Simulation summary

| Compound | Symmetry | Theory | Remark | ΔH_f [eV per atom] | measured |
|---|---|---|---|---|---|
| orthorhombic Sb2S3 | - | PBEsol+D3(BJ) | doubtful: it includes the strain energy of another functional's geometry | -0.42 | formation enthalpy = -35.7 kcal/mol (291 K) |
| PbZrO3 | Amm2 | RPA@r²SCAN | doubtful: it includes the strain energy of another functional's geometry | -2.68 | - |
| ordered Hf2CTe0.5Se0.5 | P-6m2 | N12 | - | -1.06 | - |
| Ti3Ru4Ni2Al3 | P3m1 | PET-OMat-S (machine-learned potential) | - | -0.74 | - |
| TiFe2Al | P4/mmm | RPA@PBEsol | doubtful: it includes the strain energy of another functional's geometry | -0.33 | - |
| ordered HgS0.5Se0.5 | I4_1/amd | PBEsol | - | -0.07 | - |
| ordered Sc0.2Al0.8N | Immm | MACE-MPA-0 (machine-learned potential) | - | -1.32 | - |
| Sr4CaSnS6 | C2/m | LDA | - | -2.00 | - |
| Ta2WS2Se4 | P3m1 | LDA | - | -0.85 | - |
| RbNa2Bi | Pmmn | r2SCAN | - | -0.50 | - |
| ordered Sc2Te0.25Se0.75 | I4mm | MACE-MPA-0 (machine-learned potential) | - | -0.94 | - |
| BaNaBiTe3 | P21/m | r2SCAN | - | -1.04 | - |